{"compound": "W/o-Hf0.5Zr0.5O2/W stack in short circuit ((001)-oriented Pca2_1 film, (111)-oriented metal)", "system": "8 cation planes thick, ordered alloy, bcc W strained to fit the film, abrupt single-domain model, polarization counted from cubic fluorite", "method": "PBEsol with a finer k-mesh on r2SCAN+rVV10 geometries", "remark": "the same calculation in HSE06 missed its lab check; the electrode is strained by up to 6.7%", "electron barrier Φe at the interface with negative bound polarization charge [eV]": 1.32, "φBn at the interface where P points from the film into the electrode [eV]": 1.89, "hole barrier height for polarization directed away from the interface [eV]": 2.75, "hole Schottky barrier height with polarization pointing toward the interface [eV]": 2.17}
{"compound": "Mg + Se system (two neutral atoms in free space)", "system": "lowest electronic state found, relative to the separate atoms", "method": "scalar-relativistic ωB97M-V", "remark": "not checked against measurements", "interaction energy ΔE_int at 1.1 Å [eV]": 45.77, "interaction energy ΔE_int at 1.2 Å [eV]": 31.26, "interaction energy ΔE_int at 1.3 Å [eV]": 21.29, "interaction energy ΔE_int at 1.4 Å [eV]": 14.15, "interaction energy ΔE_int at 1.5 Å [eV]": 8.958, "interaction energy ΔE_int at 1.6 Å [eV]": 5.219}
{"compound": "gaseous C2H3Cl", "system": "name: chloroethylene", "method": "B2GP-PLYP-D3(BJ)//ωB97X-D3(BJ)", "vertical ionization energy [eV]": 10.03, "adiabatic ionization potential [eV]": 9.78}
{"compound": "γ-TiAl", "space_group": "P4/mmm", "method": "r2SCAN + Boltzmann transport", "remark": "this method missed its lab check", "a-axis phonon-limited resistivity at 373 K [uOhm cm]": 18.3, "ρc(373 K), phonon-limited [uOhm cm]": 33.3, "phonon-limited electrical resistivity at 373 K, averaged over directions [uOhm cm]": 21.5}
{"compound": "CoCp2 adsorbed on bare RuAl(110)", "system": "coverage 1.00 per nm², intact", "method": "r2SCAN+rVV10", "remark": "partly dissociated, with a bond stretched by over 18%; at best metastable, as a reacted form is lower in r2SCAN+rVV10", "Bader net charge on the adsorbed molecule or its fragments [e]": -1.13, "ΔΦ_ads [eV]": -1.22, "absolute value of the Hirshfeld magnetic moment on the adsorbate [μ_B]": 0.01}
{"compound": "elementary step CH3N* + * → CH3* + N* on Mo(111)", "method": "rev-vdW-DF2", "remark": "this method missed its lab check", "ETS − EIS, with the adsorbed reactant as initial state [eV]": 1.03}
{"compound": "a-SiN:H ([H] = 20 at.%, cell composition Si44N62H26)", "system": "one NH3 molecule, at one cell's lowest site, centred 2.24 Å from the nearest atom of the undisturbed glass, closest contact N to Si 1.83 Å", "method": "r2SCAN+rVV10", "remark": "not checked against measurements; the glass is a bond-switching model; bonds of the glass change; for the intact gas, which may also react with the glass", "solution energy (relative to the free gas, negative if bound) [eV]": -1.18, "ZPE correction to E_sol [eV]": 0.16}
{"compound": "gas-phase reaction Zr(CH2SiMe3)Cl3 → ZrCl3 + CH2SiMe3", "method": "a collision-limit estimate on PBE0-D3(BJ)", "remark": "not checked against measurements", "maximum possible log10 k∞ at 200 °C, k∞ in s⁻¹": -13.8, "maximum possible log10 k∞ at 300 °C, k∞ in s⁻¹": -7.9, "maximum possible log10 k∞ at 400 °C, k∞ in s⁻¹": -3.8}
{"compound": "Ba + Au system (two neutral atoms in free space)", "system": "lowest electronic state found, classical scattering by the repulsive part of the potential, by centre-of-mass energy", "method": "scalar-relativistic CCSD(T)", "remark": "not checked against measurements", "diffusion cross-section Q⁽¹⁾ at E = 100 eV [Å²]": 5.87, "diffusion cross-section Q⁽¹⁾ at E = 300 eV [Å²]": 3.91, "diffusion cross-section Q⁽¹⁾ at E = 1000 eV [Å²]": 2.31, "diffusion cross-section Q⁽¹⁾ at E = 3000 eV [Å²]": 1.30}
{"compound": "alpha-quartz silicon(IV) oxide", "space_group": "P3221", "system": "defect pair of S substituting for O and P substituting for Si (SO–PSi), charge +1", "method": "r2SCAN", "net Bader charge of one silicon atom located 3.3 Å from the centre of the defect [e]": 3.23, "net Bader charge of one oxygen atom located 3.4 Å from the centre of the defect [e]": -1.61, "net Bader charge of one oxygen atom located 3.5 Å from the centre of the defect [e]": -1.61, "mean QTAIM charge q(O) of 2 atoms 3.6 Å from the centre of the defect [e]": -1.62, "net Bader charge of one silicon atom located 3.6 Å from the centre of the defect [e]": 3.23, "mean QTAIM charge q(O) of 2 atoms 3.8 Å from the centre of the defect [e]": -1.62}
{"compound": "(0001)-cut slab of B4 (wurtzite, P63mc) ZnO with 2 cationic layers and vacuum on both sides", "system": "2×2 cell, with 2 × (F⁻ added on the positive face and H⁺ added on the negative face) per 36 Å² cell", "method": "LDA on r2SCAN+rVV10 geometries", "remark": "not checked against measurements; rough, as the bare film leaves this phase", "ΔE per surface charge pair added by HF uptake, vs. the bare slab (negative if favorable) [eV]": -0.962}
{"compound": "an isolated pair of neutral F and Cu atoms", "system": "lowest electronic state found, relative to the separate atoms", "method": "scalar-relativistic MP2", "remark": "not checked against measurements", "interaction energy ΔE_int at 1 Å [eV]": 30.06, "interaction energy ΔE_int at 1.1 Å [eV]": 15.26, "interaction energy ΔE_int at 1.2 Å [eV]": 6.131, "interaction energy ΔE_int at 1.3 Å [eV]": 0.696, "interaction energy ΔE_int at 1.4 Å [eV]": -2.267, "interaction energy ΔE_int at 1.5 Å [eV]": -3.730}
{"compound": "gas-phase dissociation MoCp2⁻ → MoCp + Cp⁻", "method": "ωB97M-V//ωB97X-D3(BJ)", "remark": "not checked against measurements", "ΔE of dissociation at 0 K [eV]": 4.10}
{"compound": "a-Ga-Zn-O (cation ratio Ga:Zn = 1:2)", "system": "Ga atom (bonded to 4 O; 3.96 Å from the defect) at an O vacancy holding one H (charge +1; as H on metal; the missing O was bonded to 4 Zn; nearest metals Zn at 1.8 Å, Zn at 2.0 Å, Zn at 2.5 Å, Zn at 3.0 Å and Ga at 3.0 Å)", "method": "r2SCAN", "remark": "such values missed their lab check; a learned potential made the glass", "C_Q (e²qQ/h) of ⁷¹Ga [MHz]": 25.6, "EFG asymmetry parameter η": 0.73}
{"compound": "wet-etch step in which aqueous F⁻ breaks the Si-Cl bond of Si(SiH3)3-Cl (a model cluster for silicon previously etched with a halogen)", "system": "1 further explicit water, etchant at 1 mol/L, associative path", "method": "ωB97M-V/SMD//B3LYP-D4", "remark": "this method missed its lab check; rough, as its top isn't a saddle; with so few waters the separated reactants lie too high, so the etchant seems too reactive", "electronic part (gas phase) of the Gibbs activation barrier at 25 °C [kJ mol⁻¹]": 103.9, "implicit solvation contribution to the free energy barrier at 25 °C [kJ mol⁻¹]": -52.2, "ZPE part of the Gibbs barrier (25 °C) [kJ mol⁻¹]": -4.9, "thermal enthalpy component of the free energy barrier at 25 °C [kJ mol⁻¹]": 1.4, "entropic barrier −TΔS‡ at 25 °C [kJ mol⁻¹]": -6.9}
{"compound": "monoclinic hafnium(IV) oxide", "system": "B substituting for Hf (BHf), charge -1, B relaxed off the site, like an interstitial beside a vacancy, no free-carrier scattering, 1e20 defects/cm³, axes a < b < c", "method": "PBEsol (partly with r2SCAN force constants) + T-matrix and Boltzmann transport", "remark": "the same calculation in r2SCAN missed its lab check on dopants that give free carriers; the defect's scattering is probably a little low; the host's anharmonic force constants fit less well than usual", "lattice thermal conductivity κ_lat in the [100] direction at 300 K [W/m-K]": 9.78, "lattice thermal conductivity along the b axis at 300 K [W/m-K]": 11.0, "lattice contribution to the thermal conductivity normal to both the a and b axes at 300 K [W/m-K]": 8.60}
{"compound": "Cl-terminated Ge(111) (one Cl per surface Ge atom)", "system": "band of the Ge-Cl stretch of Cl bonded to Ge (mixed with the motion of the slab's own bonds; 9 modes per cell), 1.2 nm² cell", "method": "PBEsol", "remark": "not checked against measurements", "out-of-plane IR intensity per cell [km/mol]": 48}
{"compound": "an O vacancy in amorphous In-Ga-Zn oxide (In:Ga:Zn = 5:1:3)", "system": "Fermi level at the conduction band minimum, against ½O2", "method": "HSE06", "remark": "a learned potential made the glass; not checked against measurements", "sample-to-sample σ of the lowest-site formation energy plus long-range migration barrier, q = +2 [eV]": 0.28}
{"compound": "(0001) surface of β-Si3N4 with NH2 and NH coverages of 6.0 and 6.0 nm⁻²", "system": "N atom (in C4H12HfN2; bonded to 2 C and Hf; one of 2 alike) of the adsorbed product of the step N-H* + N-Hf(NMe2)3* → (N)2Hf(NMe2)2* + HNMe2 (earlier: Hf(NMe2)4 binds at N-H and loses NMe2 as HNMe2), coverage 0.67 per nm²", "method": "HSE06 ΔSCF on r2SCAN+rVV10 geometries", "remark": "not checked against measurements; the product may have lower forms", "N 1s core-level shift with respect to N bound to 2 C and Hf in gas-phase Hf(NMe2)4 [eV]": -1.36}
{"compound": "electron-induced dipolar dissociation of gaseous HfOI2 into I⁻ and HfOI⁺", "method": "r2SCAN-D4//ωB97X-D3(BJ)", "remark": "not checked against measurements", "thermochemical threshold Eth(0 K) [eV]": 8.08}
{"compound": "B-ditantalum pentoxide", "system": "Pd in an interstitial position (Pd_i)", "method": "G0W0@r2SCAN + r2SCAN relaxation energies", "remark": "a lower state may be missing; less sure for a partly filled d or f shell; a charge may not be stable; the host's gap is unsure; not converged with the cell's size; not checked against measurements", "transition level ε(+/0) measured from the VBM [eV]": 2.85}
{"compound": "an N vacancy near the interface of Si3N4 on the polar faces of GaN", "system": "1.5 Å into the amorphous Si3N4 from interface 1, the Ga face, (0001), of GaN against Si3N4, total charge +2, reaction: H in the N vacancy → the vacancy + H on a nearby anion", "method": "r2SCAN + harmonic transition-state theory", "remark": "one path at one site in one model; only H's modes are counted; no tunnelling; not checked against measurements", "KIE (kH/kD) of the forward reaction at 125 °C": 2.4, "KIE (kH/kD) of the forward reaction at 400 °C": 1.8, "reverse H/D kinetic isotope effect at 125 °C": 5.2, "reverse H/D kinetic isotope effect at 400 °C": 2.7}
{"compound": "wurtzite gallium mononitride", "space_group": "P63mc", "system": "Cu substituting for Ga (CuGa), net spin 1 μB at charge -1 and 0 μB at charge -2", "method": "HSE06", "offset ΔQ of the potential energy curve minima for charge states -1 and -2 [amu^½ Å]": 1.05, "max. atomic displacement, -1/-2 [Å]": 0.14}
{"compound": "single Sn atom on freestanding pristine monolayer 1T-HfS2", "method": "rev-vdW-DF2 on r2SCAN+rVV10 geometries", "remark": "not checked against measurements; assumes that the spin changes freely", "through-plane migration barrier across the sheet from the landing site [eV]": 4.20}
{"compound": "a single Au adatom on Ti(0001)", "method": "PBEsol", "remark": "the same calculation in r2SCAN+rVV10 missed its lab check on metal adatoms; the program warned about an electronic state", "adsorption energy relative to the free atom (negative = bound) [eV]": -4.695}
{"compound": "gas-phase reaction HfCpCl3 + cyclo[NHSiH2NHSiH2] → Hf(cyclo[NSiH2NHSiH2])CpCl2 + HCl", "system": "second reactant: a molecular model of a silazane ring of two Si; surface modeled: silicon nitride", "method": "PW6B95-D3(BJ)//ωB97X-D3(BJ)", "remark": "not checked against measurements; the saddle lies below the separated products; a structure keeps a stray imaginary mode; a lower saddle may exist", "enthalpic barrier at 298 K from infinitely separated reactants along the singlet reaction path [kJ mol⁻¹]": 50.1}
{"compound": "L12-Al3Sc(111)/O (8.1 nm⁻²)/L12-Al3Sc(111) stack", "system": "listed from the bottom up, close-packed rows parallel, the two leads aligned", "method": "r2SCAN", "remark": "this method missed its lab check; an idealized interface; a lower structure may exist", "separation energy per unit area at the weakest plane [J/m^2]": 1.39}
{"compound": "O-site F in amorphous In-Ga mixed oxide ([In]:[Ga] = 1:5)", "system": "mean over sites", "method": "r2SCAN", "remark": "a learned potential made the glass; not checked against measurements; some of its traps are shallow in r2SCAN, and may ionise in a larger cell", "transition level ε(+/−) measured down from the CBM [eV]": -0.59}
{"compound": "gaseous HfFCl3", "system": "name: trichlorofluorohafnium", "method": "binary-encounter-Bethe (BEB) theory on Hartree-Fock orbitals with an ωB97M-V threshold", "remark": "not checked against measurements; Hartree-Fock's electronic state may differ from DFT's", "total electron-impact ionization cross section at 200 eV [Å²]": 10.1, "total electron-impact ionization cross section at 500 eV [Å²]": 6.01, "total electron-impact ionization cross section at 1000 eV [Å²]": 3.67}
{"compound": "monoclinic (P21/c) ZrO2 with La on 3.12% of the cation sites and Nb on 3.12% of the cation sites", "system": "stress-free, one quasi-random Zr30LaNbO64 cell", "method": "r2SCAN+rVV10", "Z*(La), mean [e]": 4.33, "Z*(Zr), mean [e]": 5.32, "Z*(Nb), mean [e]": 6.28, "Z*(O), mean [e]": -2.66}
{"compound": "the gas-phase ion-pair formation e⁻ + SiBr(OMe)2 → Si(OMe)2⁺ + Br⁻ + e⁻", "method": "PBE0-D3(BJ)//ωB97X-D3(BJ)", "remark": "not checked against measurements", "thermochemical threshold Eth(0 K) [eV]": 7.40}
{"compound": "Hf(NEtMe)4 adsorbed on bare TiN(100)", "system": "coverage 0.56 per nm², intact", "method": "r2SCAN+rVV10", "Bader net charge on the adsorbed molecule or its fragments [e]": -0.23, "ΔΦ_ads [eV]": -0.37}